Computed values

We ran PET-OMat-S (machine-learned potential) on TaNbAsP (Imm2, no. 44) (-1.5% biaxial strain in the (010) plane) and found that its energy relative to the unstrained cell is 5.960 meV/atom and its mean in-plane stress, positive in tension is -3.844 GPa.
We ran vdW-DF-cx on BaSrZr2O6 (Amm2, no. 38) (-1.5% biaxial strain in the (001) plane) and found that its calculated band gap is 3.23 eV.